α-cristobalite SiO2(101) with 4.9 single silanols per nm², band of the C-C stretch of CH2 bonded to two C (mixed with the skeletal bend at CH2 bonded to two C; C-C stretch of CH2 bonded to C and N; one mode per cell) at the reacting site after the step O-H* + SiMe3(NC4H8) → O-SiMe2(NC4H8)* + CH4, 1.6 nm² cell
functional: r²SCAN+rVV10
remark: the product may have lower forms
mean length of the stretching bonds: 1.546 Å
Cartesian force constant between the bond's two atoms (along the bond): 15.1 eV/Å²
share of the named motion in the band: 29 %